Calculated properties

With r²SCAN, we obtain for Ga4Co3Mn (1 0 4) (P4/mmm) a vacuum work function of 4.58 eV.